According to DFT (PBEsol), a (110) rs-MgO/rs-CaO SL (1 and 1 cation planes in turn, stress-free, space group P4/mmm, pseudocubic axes a ≤ b) (remark: the same calculation in r2SCAN+rVV10 missed its lab check) has a soft-mode frequency along a of 138 cm-1, a soft-mode frequency along b of 138 cm-1, a soft-mode frequency along c of 123 cm-1, a soft-mode share of the ionic permittivity along a of 0.92, a soft-mode share of the ionic permittivity along b of 0.92 and a soft-mode share of the ionic permittivity along c of 0.95. According to r²SCAN+rVV10, Ca-substituted perovskite SrTiO3 (4 Ca on Sr sites per 8 formula units) (one quasi-random cell, (001) film clamped to the lattice of LaNiO3, space group Pm, pseudocubic axes a ≤ b) (remark: this method missed its lab check; the perovskite cell's tilts and polarity may come from its cation order; for one orientation of the dopants; the cell is polar, so this may be a frozen ferroelectric's response; r2SCAN+rVV10 missed a lab check of how strain shifts anatase's soft mode; omits the quantum motion that keeps real SrTiO3 non-polar) has a soft-mode frequency along a of 102 cm-1, a soft-mode frequency along b of 41 cm-1, a soft-mode frequency along c of 113 cm-1, a soft-mode share of the ionic permittivity along a of 0.11, a soft-mode share of the ionic permittivity along b of 0.20 and a soft-mode share of the ionic permittivity along c of 0.21. According to DFT-LDA, rutile TiO2 with 2 Lu for Ti and 1 O vacancy in 12 formula units (lowest arrangement found, stress-free, space group Pm, the ideal rutile cell's axes a ≤ b) (remark: the same calculation in r2SCAN+rVV10 missed its lab check; the rutile cell can't hold a distortion that may lower it; the cell is polar, so this may be a frozen ferroelectric's response; undoped rutile TiO2 comes out much too soft) has a soft-mode frequency along a of 23 cm-1, a soft-mode frequency along b of 23 cm-1, a soft-mode frequency along c of 87 cm-1, a soft-mode share of the ionic permittivity along a of 0.12, a soft-mode share of the ionic permittivity along b of 0.12 and a soft-mode share of the ionic permittivity along c of 0.20. According to DFT (PBEsol), B1 MgO ((001) film at 0% biaxial strain, space group Fm-3m, pseudocubic axes a ≤ b) (remark: the same calculation in r2SCAN+rVV10 missed its lab check; r2SCAN+rVV10 missed a lab check of how strain shifts anatase's soft mode) has a soft-mode frequency along a of 391 cm-1, a soft-mode frequency along b of 391 cm-1, a soft-mode frequency along c of 391 cm-1, a soft-mode share of the ionic permittivity along a of 1, a soft-mode share of the ionic permittivity along b of 1 and a soft-mode share of the ionic permittivity along c of 1.